At the r2SCAN + T-matrix and Boltzmann transport level, substitutional nickel on the gallium site (Ni(Ga)) in GaAs (defect charge -1, spin moment 2 μ_B, concentration 1·10²⁰ cm⁻³, neglecting scattering by free electrons and holes) (remark: this method missed its lab check on dopants that give free carriers; the defect's scattering is probably a little low; leaves out scattering by the defect's spin or reorientation) shows a drop in κ_lat at T = 300 K of 50 % and an increase in thermal resistivity at 300 K of 23 m K/kW.
At the r2SCAN molecular dynamics level, the recoil ejection of Cl from the surface of H-terminated Si(100)-(2×1) (initially one H per dimer atom) with 6.8 H atoms per nm² replaced by Cl (single trajectory, topmost Cl bonded to 1 surface Si atom and given 5.111 eV of kinetic energy along the outward normal, 1.18 nm² supercell, T = 0 K) shows a vertical rise Δz of Cl at 10.13 fs of 0.51 angstrom, a vertical rise Δz of Cl at 22.51 fs of 1.04 angstrom, a vertical rise Δz of Cl at 38.02 fs of 1.57 angstrom, a vertical rise Δz of Cl at 58.61 fs of 2.08 angstrom and a vertical rise Δz of Cl at 82.46 fs of 2.53 angstrom.